crystal & symmetry & case & theory & remark & result \\
\hline
Co$_{3}$Ni$_{4}$Al$_{7}$ & Pm & neutral Al vacancy defect (site 1 of 7), 28-atom supercell & r2SCAN & - & density of states within about 0.4 eV of the Fermi level 0.504 states/eV per atom \\
Ba$_{3}$Ti$_{2}$O$_{6}$ & I4/mmm & - & HSE06 & - & density of states within about 0.4 eV of the Fermi level 0.226 states/eV per atom \\
TaW3S8 & Imm2 & - & GFN1-xTB (tight binding) & - & density of states within about 0.4 eV of the Fermi level 0.350 states/eV per atom \\
Y$_{5}$AgZn$_{2}$ & Fmmm & Al dopant on a Zn site, 1/8 substitution & r2SCAN+SOC & - & density of states within about 0.4 eV of the Fermi level 1.032 states/eV per atom \\
Ta3Pt & Pm-3n & - & BEEF-vdW & - & density of states within about 0.4 eV of the Fermi level 1.020 states/eV per atom \\
tetrataenite (NiFe) & - & Pd dopant on a Ni site, 1/16 substitution & r2SCAN & - & density of states within about 0.4 eV of the Fermi level 0.623 states/eV per atom; spin polarisation near the Fermi level -57.11 %; net spin moment of the cell 56.41 μB; largest spin moment on one atom 3.004 μB \\
Fe5GaAl2 & I4/mmm & - & r2SCAN & doubtful: it relaxed to a cell whose proportions differ from the given one's by over 8% & density of states within about 0.4 eV of the Fermi level 0.662 states/eV per atom; spin polarisation near the Fermi level -43.51 %; largest spin moment on one atom 2.713 μB \\
Y3Zr3TaN8 & R-3m & Pb substituting for Zr, 1 in 12 & r2SCAN & - & density of states within about 0.4 eV of the Fermi level 0.173 states/eV per atom \\